Relaxed structures from a DFT study of the gas-phase ligand exchange Ru(EtCp)(dmpd) + AlCl3 → Ru(dmpd)Cl + Al(EtCp)Cl2; dmpd: 2,4-dimethylpentadienyl

They can include metastable forms and fragments. Learned potentials proposed many of the starting structures.

The reactants' complex (1 Al, 14 C, 3 Cl, 20 H and 1 Ru atoms, singlet), relaxed in ωB97X-D3(BJ):
39
pbc="F F F"
Ru 0.126 0.098 -0.497
C 1.603 0.018 -2.104
H 1.313 -0.385 -3.079
H 2.592 -0.312 -1.789
C 1.205 1.368 -1.853
C 0.562 2.187 -2.947
H -0.082 2.986 -2.55
H -0.035 1.541 -3.607
H 1.347 2.652 -3.564
C 1.294 1.937 -0.543
H 0.865 2.938 -0.435
C 1.521 1.232 0.681
C 1.943 -0.135 0.692
H 2.821 -0.431 0.118
H 1.885 -0.634 1.664
C 1.173 1.926 1.977
H 2.089 2.352 2.418
H 0.448 2.74 1.835
H 0.765 1.205 2.698
C -2.46 -1.876 2.758
H -2.398 -2.821 2.198
H -3.458 -1.44 2.591
H -2.364 -2.115 3.828
C -1.35 -0.917 2.317
H -0.375 -1.401 2.471
H -1.372 -0.002 2.931
C -1.486 -0.527 0.871
C -1.434 -1.408 -0.267
H -1.324 -2.489 -0.229
C -1.703 -0.639 -1.449
H -1.715 -1.037 -2.462
C -1.921 0.708 -1.053
H -2.132 1.545 -1.716
C -1.785 0.775 0.371
H -1.879 1.674 0.98
Al 1.249 -2.232 -0.758
Cl 3.359 -2.558 -1.096
Cl 0.846 -3.365 1.04
Cl 0.266 -3.159 -2.441

An intermediate (1 Al, 14 C, 3 Cl, 20 H and 1 Ru atoms, singlet), relaxed in ωB97X-D3(BJ):
39
pbc="F F F"
Ru 0.197 0.005 1.062
C 0.343 -2.062 1.428
H 0.601 -2.71 0.583
H -0.488 -2.45 2.022
C 1.467 -1.423 2.052
C 2.88 -1.791 1.67
H 3.249 -2.547 2.384
H 3.557 -0.926 1.693
H 2.913 -2.237 0.667
C 1.284 -0.304 2.91
H 2.189 0.219 3.232
C 0.037 0.369 3.146
C -1.2 -0.128 2.644
H -2.026 0.592 2.682
H -1.521 -1.159 2.799
C 0.1 1.727 3.804
H -0.05 1.596 4.889
H -0.701 2.381 3.432
H 1.064 2.228 3.643
C -1.09 0.84 -4.85
H -2.186 0.727 -4.864
H -0.724 0.749 -5.884
H -0.854 1.86 -4.507
C -0.438 -0.209 -3.946
H 0.655 -0.045 -3.937
H -0.589 -1.22 -4.358
C -0.94 -0.188 -2.527
C -1.145 1.048 -1.742
H -1.699 1.88 -2.196
C -1.599 0.574 -0.409
H -2.131 1.208 0.3
C -1.579 -0.82 -0.404
H -2.041 -1.457 0.349
C -1.153 -1.27 -1.717
H -1.003 -2.313 -2.002
Al 0.659 1.73 -1.277
Cl 0.523 2.562 0.735
Cl 1.592 3.002 -2.676
Cl 1.847 -0.041 -0.831
